Pbca ZrO2 doped with Nb on 12.5% of cation sites, charge-compensated by vacancies on 3.12% of cation sites, stress-free, one quasi-random Zr27Nb4O64 cell | LDA (remark: not checked against measurements) | pseudocubic short-axis length: 4.957 angstrom | second-longest pseudocubic lattice parameter: 5.018 angstrom | longest cell edge in the pseudocubic setting: 5.192 angstrom
Sn:Hf0.5Zr0.5O2, monoclinic P21/c, with Sn on 6.25% of cation sites and uncompensated V_O on 3.12% of O sites, stress-free, one quasi-random Hf15Zr15Sn2O62 cell | r2SCAN+rVV10 (remark: not checked against measurements) | pseudocubic short-axis length: 5.084 angstrom | second-longest pseudocubic lattice parameter: 5.201 angstrom | longest cell edge in the pseudocubic setting: 5.282 angstrom
tetragonal (P42/nmc) ZrO2 with La on 6.25% of the cation sites and compensating vacancies on 1.56% of the O sites, stress-free, one quasi-random Zr30La2O63 cell | LDA (remark: not checked against measurements) | pseudocubic short-axis length: 5.067 angstrom | second-longest pseudocubic lattice parameter: 5.071 angstrom | longest cell edge in the pseudocubic setting: 5.132 angstrom
monoclinic (P21/c) HfO2 with Be on 6.25% of the cation sites and compensating vacancies on 3.12% of the O sites, stress-free, one quasi-random Hf30Be2O62 cell | r2SCAN+rVV10 (remark: not checked against measurements) | pseudocubic short-axis length: 5.110 angstrom | second-longest pseudocubic lattice parameter: 5.137 angstrom | longest cell edge in the pseudocubic setting: 5.295 angstrom
antipolar Pbca phase of HfO2 with Ba substituted on 3.12% of the cation sites and 1.56% of the O sites vacant for charge compensation, clamped to the polar phase's (001) plane at -1% biaxial strain, in its own lowest orientation, one quasi-random Hf31BaO63 cell | r²SCAN (remark: not checked against measurements) | pseudocubic short-axis length: 4.983 angstrom | second-longest pseudocubic lattice parameter: 5.119 angstrom | longest cell edge in the pseudocubic setting: 5.216 angstrom
Si:HfO2 in the antipolar Pbca phase, 3.12 cation% Si, stress-free, one quasi-random Hf31SiO64 cell | r²SCAN (remark: not checked against measurements) | pseudocubic short-axis length: 4.995 angstrom | second-longest pseudocubic lattice parameter: 5.061 angstrom | longest cell edge in the pseudocubic setting: 5.212 angstrom
Pbcn-phase HfO2 with Lu and Ta substituting 6.25% and 6.25% of the cations, respectively, stress-free, one quasi-random Hf28Lu2Ta2O64 cell | r²SCAN (remark: not checked against measurements) | pseudocubic short-axis length: 4.909 angstrom | second-longest pseudocubic lattice parameter: 5.225 angstrom | longest cell edge in the pseudocubic setting: 5.746 angstrom
m-Hf0.5Zr0.5O2 (space group P21/c) with substitutional Y at 6.25% and Sc at 6.25% of cation sites plus charge-compensating vacancies at 3.12% of O sites, stress-free, one quasi-random Hf14Zr14Y2Sc2O62 cell | r²SCAN (remark: not checked against measurements) | pseudocubic short-axis length: 5.179 angstrom | second-longest pseudocubic lattice parameter: 5.195 angstrom | longest cell edge in the pseudocubic setting: 5.337 angstrom
tetragonal (P42/nmc) HfO2, clamped to the polar phase's (011) plane at +2% biaxial strain, in its own lowest orientation | r2SCAN+rVV10 (remark: not checked against measurements; the tetragonal cell is distorted, and is tetragonal only on average) | pseudocubic short-axis length: 5.034 angstrom | second-longest pseudocubic lattice parameter: 5.034 angstrom | longest cell edge in the pseudocubic setting: 5.336 angstrom
tetragonal (P42/nmc) Hf0.5Zr0.5O2 with Y on 6.25% of the cation sites and compensating vacancies on 1.56% of the O sites, clamped to the polar phase's (111) plane at +1% biaxial strain, in its own lowest orientation, one quasi-random Hf15Zr15Y2O63 cell | LDA (remark: not checked against measurements; the tetragonal cell is distorted, and is tetragonal only on average) | pseudocubic short-axis length: 5.045 angstrom | second-longest pseudocubic lattice parameter: 5.061 angstrom | longest cell edge in the pseudocubic setting: 5.137 angstrom
tetragonal (P42/nmc) ZrO2 with N on 3.12% of the anion sites and F on 3.12% of the anion sites, stress-free, Zr32O60N2F2 cell | HSE06 (remark: not checked against measurements) | pseudocubic short-axis length: 5.087 angstrom | second-longest pseudocubic lattice parameter: 5.088 angstrom | longest cell edge in the pseudocubic setting: 5.214 angstrom
m-Hf0.5Zr0.5O2 (space group P21/c) with substitutional La at 6.25% and Sc at 6.25% of cation sites plus charge-compensating vacancies at 3.12% of O sites, stress-free, one quasi-random Hf14Zr14La2Sc2O62 cell | LDA (remark: not checked against measurements) | pseudocubic short-axis length: 5.106 angstrom | second-longest pseudocubic lattice parameter: 5.168 angstrom | longest cell edge in the pseudocubic setting: 5.235 angstrom
antipolar Pbca phase of ZrO2 with Gd substituted on 6.25% of the cation sites and 1.56% of the O sites vacant for charge compensation, clamped to the polar phase's (001) plane at 0% biaxial strain, in its own lowest orientation, one quasi-random Zr30Gd2O63 cell | PBEsol (remark: not checked against measurements) | pseudocubic short-axis length: 5.052 angstrom | second-longest pseudocubic lattice parameter: 5.077 angstrom | longest cell edge in the pseudocubic setting: 5.262 angstrom
antipolar orthorhombic (Pbca) Hf0.5Zr0.5O2 with La on 6.25% of the cation sites, Si on 3.12% of the cation sites and compensating vacancies on 1.56% of the O sites, stress-free, one quasi-random Zr15Hf14La2SiO63 cell | r2SCAN+rVV10 (remark: not checked against measurements) | pseudocubic short-axis length: 5.040 angstrom | second-longest pseudocubic lattice parameter: 5.111 angstrom | longest cell edge in the pseudocubic setting: 5.246 angstrom
antipolar Pbca phase of ZrO2 with Ca substituted on 3.12% of the cation sites and 1.56% of the O sites vacant for charge compensation, clamped to the polar phase's (001) plane at +3% biaxial strain, in its own lowest orientation, one quasi-random Zr31CaO63 cell | PBEsol (remark: not checked against measurements) | pseudocubic short-axis length: 4.908 angstrom | second-longest pseudocubic lattice parameter: 5.206 angstrom | longest cell edge in the pseudocubic setting: 5.417 angstrom
antipolar Pbca phase of Hf0.5Zr0.5O2 with Sc substituted on 12.5% of the cation sites and 3.12% of the O sites vacant for charge compensation, stress-free, one quasi-random Hf14Zr14Sc4O62 cell | r2SCAN+rVV10 (remark: not checked against measurements) | pseudocubic short-axis length: 5.024 angstrom | second-longest pseudocubic lattice parameter: 5.093 angstrom | longest cell edge in the pseudocubic setting: 5.201 angstrom